Simulation summary

We ran HSE06 on r2SCAN geometries on an O atom (bonded to 2 In and 2 Ga; 3.19 Å from the defect) at an O vacancy (charge +2; the missing O was bonded to 2 In and 2 Zn; nearest metals Zn at 2.3 Å, Zn at 3.1 Å, In at 3.1 Å and In at 3.2 Å) in a-InGaZnO4 at a low density of 5.24 g/cm³ (remark: such values missed their lab check; a learned potential made the glass) and found that its oxygen-17 quadrupolar coupling C_Q is 2.75 MHz.